First-principles data

Calculations on I-42d MgSiAs2(001) on Fm-3m NiO(100) with r2SCAN+rVV10 with HSE06 band edges yield a valence offset (film less substrate) of 1.33 eV and a conduction offset (film less substrate) of -1.54 eV.
With HSE06 with spin–orbit coupling, we obtain for In0.375Ga0.625As0.5625P0.4375/GaAs on GaAs(001) an electron barrier from the first layer into the second of 0.076 eV, a hole barrier from the first layer into the second of -0.092 eV, a calculated first layer's gap of 1.321 eV and a calculated second layer's gap of 1.304 eV.
Calculations on Al_Si substitutional impurity at the MoSi2(001)∥Si(110) interface (areal density 1.59 × 10¹⁴ cm⁻²) with HSE06 (remark: the contact is strongly strained; the reference site may not be converged; an idealized interface; the same calculation in r2SCAN failed its lab check) yield a segregation energy (from the interior of Si) of -1.67 eV, a segregation energy (from the interior of MoSi2) of -0.63 eV and a partition energy (inside MoSi2 less inside Si) of -1.04 eV.
Calculations on Ni3S2 (10-11) grown on SiC2N4 (100) with r2SCAN+rVV10 yield a shortest distance across of 1.88 Å and an interface dipole of -0.88 eV.
With r2SCAN+rVV10, we obtain for Ag (111) grown on AlNbO4 (110) a shortest distance across of 2.41 Å and an interface dipole of 0.03 eV.
With r²SCAN, we obtain for VIr on diamond(110) an interface energy of 3.96 J/m².
With r²SCAN, we obtain for InOs on a-ZrO2 (remark: a learned potential made the glass) a work function of the parted electrode of 4.134 eV and a unrelaxed work of separation of 0.431 J/m².
Calculations on W substituting for Ti at the TiSi(001)/Si(111) interface (areal density 1.95 × 10¹⁴ cm⁻²) with r²SCAN (remark: the contact is strongly strained; an idealized interface; this method failed its lab check) yield a segregation energy (from the interior of TiSi) of -0.23 eV.